## CdK2CsF5 in Immm
DFT-PBEsol results
incompressibility: 37 GPa

## MoFePtNi in I-4m2
DFT-PBEsol results
incompressibility: 256 GPa

## AlCd2CuS4 in I-4
DFT-PBEsol results
incompressibility: 74 GPa

## CuZrHf4 in P4/mmm
MACE-MPA-0 (machine-learned potential) results
incompressibility: 105 GPa

## Pt4NiAlCo4 in Cmmm
DFT-PBEsol results
incompressibility: 231 GPa

## FeCo4Ni2 in R3m
MEAM (force field) results
incompressibility: 220 GPa

## ScLu3Ge4 in Cm
DFT-PBEsol results
incompressibility: 94 GPa

## fluorite-type Sn2Pt
DFT-r2SCAN results
incompressibility: 107 GPa